Computed values

Q: What does GGA-PBEsol give for the (110) surface of rock-salt ZnO (Fm-3m) (9.1 Å film)?
A: The surface energy is 1.60 J/m2.

Task: estimate the MACE-MPA-0 (machine-learned potential) result for the (001) surface of InRuO$_{4}$ (P2/c) (d$_{slab}$ = 7.8 Å) (remark: not the ground state).
Answer: surface energy 0.88 J/m2

Q: What does GGA-PBEsol give for the (100) surface of InGa2As2Sb (Imm2) (4.2 Å film)?
A: The surface energy is 0.46 J/m2.

Task: estimate the PET-OMat-S (machine-learned potential) result for the (010) surface of BiInO3 (Pna21) (5.6 Å film).
Answer: surface energy 0.53 J/m2

Q: What does PET-OMat-S (machine-learned potential) give for the (10-10) surface of Bi$_{4}$Pt$_{3}$Te$_{2}$ (P31m) (d$_{slab}$ = 6.1 Å)?
A: The surface energy is 0.47 J/m2.

Task: estimate the PET-OMat-S (machine-learned potential) result for the (10-10) surface of La3Bi2Se (P-3m1) (7.8 Å film).
Answer: surface energy 0.95 J/m2

Task: estimate the MEAM (force field) result for the (110) surface of L10 FeNi (P4/mmm) (7.0 Å film).
Answer: surface energy 2.09 J/m2

Task: estimate the GGA-PBEsol result for the (110) surface of Zn$_{2}$HfMg (Fm-3m) (d$_{slab}$ = 4.6 Å).
Answer: surface energy 1.27 J/m2

Q: What does HISS+SOC give for the (001) surface of Zr$_{2}$Sc$_{2}$N$_{3}$ (C2/m) (d$_{slab}$ = 10.9 Å) (remark: doubtful: it includes the strain energy of another functional's geometry)?
A: The surface energy is 2.15 J/m2.

Q: What does r2SCAN+D3(BJ) give for the (11-20) surface of Zn$_{4}$SSe$_{2}$Te (R3m) (d$_{slab}$ = 4.0 Å)?
A: The surface energy is 0.41 J/m2.

Q: What does SevenNet-l3i5 (machine-learned potential) give for the (010) surface of RbSbF$_{3}$Br (P-1) (d$_{slab}$ = 13.6 Å)?
A: The surface energy is 0.11 J/m2.

Task: estimate the HSE06 result for the (110) surface of CoRh$_{4}$ (I4/m) (d$_{slab}$ = 4.2 Å) (remark: doubtful: it includes the strain energy of another functional's geometry).
Answer: surface energy 2.18 J/m2

Task: estimate the PBEsol+U result for the (11-20) surface of CuLi$_{3}$Cl$_{4}$ (R3m) (d$_{slab}$ = 7.6 Å) (remark: doubtful: it includes the strain energy of another functional's geometry).
Answer: surface energy 0.21 J/m2

Task: estimate the r²SCAN result for the (001) surface of α-Mg$_{2}$C$_{3}$ (d$_{slab}$ = 7.4 Å).
Answer: surface energy 1.14 J/m2

Q: What does PET-OMat-S (machine-learned potential) give for the (10-11) surface of RhCo4 (R-3m) (6.6 Å film)?
A: The surface energy is 2.36 J/m2.

Q: What does optPBE-vdW give for the (010) surface of Ga$_{2}$SSe$_{2}$ (Cm) (d$_{slab}$ = 11.3 Å) (remark: doubtful: it includes the strain energy of another functional's geometry)?
A: The surface energy is 0.40 J/m2.

Task: estimate the r2SCAN+rVV10 result for the (010) surface of CoZrGe (Pnma) (d$_{slab}$ = 7.8 Å).
Answer: surface energy 2.54 J/m2

Q: What does MEAM (force field) give for the (311) surface of L12 Pt$_{3}$Ti (Pm-3m) (d$_{slab}$ = 7.1 Å)?
A: The surface energy is 2.73 J/m2.

Task: estimate the rMS-RPBEl result for the (110) surface of La3GaO (P4/mmm) (8.0 Å film) (remark: doubtful: it includes the strain energy of another functional's geometry).
Answer: surface energy 0.57 J/m2

Q: What does r2SCAN+D3(BJ) give for the (100) surface of InCu$_{8}$ (I4/mmm) (d$_{slab}$ = 11.6 Å)?
A: The surface energy is 2.13 J/m2.

Task: estimate the r2SCAN+rVV10 result for the (001) surface of LuNiAl2 (Cmcm) (6.8 Å film).
Answer: surface energy 2.14 J/m2

Q: What does MACE-MPA-0 (machine-learned potential) give for the (100) surface of BiNi$_{2}$LaSb (P4/nmm) (d$_{slab}$ = 9.1 Å)?
A: The surface energy is 0.67 J/m2.

Task: estimate the r2SCAN+SOC result for the (110) surface of InZnPtZr (F-43m) (d$_{slab}$ = 4.6 Å) (remark: doubtful: it includes the strain energy of another functional's geometry).
Answer: surface energy 1.16 J/m2

Q: What does EAM (force field) give for the (10-10) surface of Ti3MoAl2 (P-3m1) (7.7 Å film)?
A: The surface energy is 1.32 J/m2.